Formula  Symmetry  Case  Functional  Remark  E_f [eV/atom]
LiSbO₂  #11  -  SevenNet-l3i5 (machine-learned potential)  -  -1.60
ordered Pt₂ZnSi₀.₇₅Ge₀.₂₅  #8  -  MACE-MPA-0 (machine-learned potential)  -  -0.58
ordered BeGe₀.₅Si₀.₅As₁.₅P₀.₅  #1  -  vdW-DF-cx  doubtful: it includes the strain energy of another functional's geometry  -0.22
Mg₅Sn₂  #72  -  PET-OMat-S (machine-learned potential)  -  -0.13
Y4Ag4Se3STe4  Cm  -  DFT (PBEsol)  -  -1.08
Ba₃OsRu₂Rh₃P₆  #22  -  PET-MAD-S 1.6 (machine-learned potential)  -  -1.08
BaAgBiS₃  #11  -  PET-OMAD-S+D3(BJ) (machine-learned potential)  -  -1.03
AlAsSiS  P3m1  -  PET-MAD-S 1.6+D3(BJ) (machine-learned potential)  -  -0.59
FeCuO  #129  free-standing 2D crystal, 1 monolayer  rVV10  not the ground state  -0.44
Sn₂O₃  #148  -  vdW-DF  -  -1.56
TaTi₃P₄  #5  -  RPA@PBEsol  doubtful: it includes the strain energy of another functional's geometry  -1.03
V₂IrC  #194  -  PET-OMat-S (machine-learned potential)  -  -0.58
SrRh2O6  P-31m  -  r2SCAN meta-GGA  -  -1.36
Cd₆SSe₅  #65  -  DFT-LDA  doubtful: it includes the strain energy of another functional's geometry  -0.46
Pb2SeTe  C2/m  -  r2SCAN+rVV10  doubtful: it includes the strain energy of another functional's geometry  -0.57
Y₆BS₅  #12  -  r2SCAN meta-GGA  -  -2.08